Calculated properties

When NiCo2Se4 [Fd-3m] (-2% biaxial strain in the (001) plane) is calculated with PET-OMat-S (machine-learned potential), the energy difference ΔE with respect to the unstrained lattice is 7.032 meV atom⁻¹ and the mean biaxial stress (tension positive) is -3.364 GPa.
When rutile (titanium dioxide) (+1% (001) biaxial strain) is calculated with GFN1-xTB (tight binding), the energy difference ΔE with respect to the unstrained lattice is 1.310 meV atom⁻¹ and the mean biaxial stress (tension positive) is 2.252 GPa.